Computed values

Compound & Symmetry & Case & Method & Remark & Maximum zone-center phonon frequency (no LO-TO splitting) [cm⁻¹] \\
\hline
Mg2 P1 Sb3 Si2 & C2 & - & PBEsol0+SOC & without LO-TO splitting & 459 \\
Ru3 Zn1 & Pmmm & - & HSE & without LO-TO splitting & 285 \\
Fe2 Mn1 & Cmcm & +2.4% biaxial strain in the (100) plane & PET-OMat-S (machine-learned potential) & without LO-TO splitting & 250 \\
TiSe2I2 & C2/m & - & r2SCAN+D3(BJ) & without LO-TO splitting & 342 \\